DFT results

| crystal | system | method | remark | result |
|---|---|---|---|---|
| freestanding HfO2 membrane with (101) faces and 8 cation layers, derived from the polar oIII polymorph (Pca2_1) | [001] polar axis, 1×2 in-plane cell, 3 F⁻ per 73 Å² cell added to the positive side, each paired with one F replacing O on the negative side | r2SCAN+rVV10 | not checked against measurements | mean bond length of O bound to 3 cations (at the polarization's positive face) 2.13 Å; mean Bader charge of O bound to 3 cations (at the polarization's positive face) -1.30 e |
| polar dissociation of an isolated GeF(NH2)2 molecule to GeF(NH2)⁺ and NH2⁻ by electron impact | - | CCSD(T)//ωB97X-D3(BJ) | not checked against measurements | thermochemical threshold energy at 0 K 10.37 eV |
| a-Si3N4 with 4.3 NH2 sites and 4.3 NH sites per nm² of surface | F atom (bonded to W; one of 5 alike) of intact adsorbed WF6, surface concentration Γ = 0.86 nm⁻² | r2SCAN ΔSCF on r2SCAN+rVV10 geometries | its lab check passed, but had no case like this; one small patch, and a learned potential made the glass; the surface is metastable, as it has a lower form; partly dissociated, with a bond stretched by over 18%; less sure, as electrons probably drifted into a level that the hole pulls down | core-level F 1s binding energy (from the vacuum level of the adsorbate-free surface, calibrated to one measured line) 689.15 eV |
| polar Pca2₁ phase of Hf0.5Zr0.5O2 with 3.12 cat.% Zn and compensating vacancies on 1.56% of O sites | (001) growth plane, +2% biaxial strain, disorder represented by a single quasi-random Zr16Hf15ZnO63 supercell | r2SCAN | not checked against measurements | mean static permittivity (at fixed strain) 26.3; static permittivity normal to the film (at fixed strain) 27.7; mean optical permittivity 4.81; static permittivity along the long axis a (at fixed strain) 21.2; static permittivity along b (at fixed strain) 30.0; static permittivity along the polar axis c (at fixed strain) 27.7 |